Calculated properties

formula; system; theory; remark; result
Ge(100)-(2×1), with one Cl on each dimer atom; etch step (*Ge)2(*GeCl)GeCl + HF(g) → (*Ge)2GeClF + *GeHCl (HF breaking the Ge-Ge dimer bond), 1.28 nm² cell; RPBE//r2SCAN+rVV10; not checked against measurements; adsorption energy before reaction (negative if bound) 0.23 eV
α-cristobalite SiO2(101) with 4.9 single silanols per nm²; "reaction Ge-O-H* + InMe3 → Ge-O-InMe2* + CH4 (next cycle's ligand exchange; following O-H* + GeCl4 → O-GeCl3* + HCl and then O-GeCl3* + H2O → O-GeCl2(OH)* + HCl and then O-GeCl2(OH)* + H2O → O-GeCl(OH)2* + HCl and then O-GeCl(OH)2* + H2O → O-Ge(OH)3* + HCl; the grafted Ge is bonded to one O of the surface), 1.63 nm² cell"; HSE06-D3(BJ)//r2SCAN+rVV10 with a CCSD(T) cluster correction; not checked against measurements; "adsorption energy before reaction (negative if bound) -0.94 eV; reaction energy (from the separated reactants to the separated products) -1.66 eV; reaction energy (from the separated reactants to the adsorbed products, before desorption) -1.81 eV; desorption energy of the gaseous product 0.15 eV"
dimerized Si(100)-(2×1), θ(H) = 1 ML, one H on every dimer atom; reaction Si-H* + V(NMe2)4 → Si-V(NMe2)3* + HNMe2 (ligand exchange on a hydrogen-ended surface), 1.18 nm² slab cell; r2SCAN+rVV10; not checked against measurements; "adsorption energy before reaction (negative if bound) -0.65 eV; reaction energy (from the separated reactants to the separated products) -0.16 eV; reaction energy (from the separated reactants to the adsorbed products, before desorption) -0.13 eV; desorption energy of the gaseous product -0.03 eV"
β-Si3N4(0001) with 6.0 × 10¹⁴ OH/cm² and 6.0 × 10¹⁴ NH/cm²; "etch step (*N)2SiF2 + HF(g) → (*N)SiF3 + *NH (HF breaking the Si-N back bond; once the site has reacted with 1 HF; the site also has a dative bond to *NH2), periodic slab with a lateral area of 1.50 nm²"; r2SCAN+rVV10; "not checked against measurements; the surface is metastable, as it has a lower form"; "adsorption energy before reaction (negative if bound) -0.75 eV; reaction energy (from the separated reactants to the product) -1.06 eV"
clean GaAs(110) surface; "reaction Si2H6(g) → SiH3* + SiH3* (dissociative adsorption; SiH3 goes to the Ga atom and SiH3 to the As atom) at two bonded surface atoms (bare Ga and bare As), 1.35 nm² slab cell"; rev-vdW-DF2//r2SCAN+rVV10; not checked against measurements; "adsorption energy before reaction (negative if bound) -0.38 eV; reaction energy (from the separated reactants to the product) -0.87 eV"
GaN(0001) with a 3:1 OH:H2O termination of the top-layer Ga atoms; "reaction O-H* + Si2Cl6 → O-Si(SiCl3)Cl2* + HCl (first ligand exchange; SiCl3 = trichlorosilyl), 1.05 nm² slab cell"; RPBE//r2SCAN+rVV10; "not checked against measurements; a more strongly bound state lies off this path; other bonds change too; the polar slab has an unscreened field"; adsorption energy before reaction (negative if bound) 1.32 eV
hydroxylated α-Al2O3(0001), with 5.1 terminal OH and 5.1 bridging OH per nm²; reaction O-H* + GaMe3 → O-GaMe2* + CH4 (first ligand exchange), periodic cell with a 1.37 nm² cross section; HSE06-D3(BJ)//r2SCAN+rVV10; not checked against measurements; "adsorption energy before reaction (negative if bound) -0.96 eV; reaction energy (from the separated reactants to the separated products) -1.97 eV; reaction energy (from the separated reactants to the separated products, at the best site found) -2.20 eV; reaction energy (from the separated reactants to the adsorbed products, before desorption) -1.96 eV"